Simulation summary

crystal  symmetry  functional  volume [Å³ per atom]
C6H12N4O8Ge  P-1  r²SCAN+D3(BJ)  10.0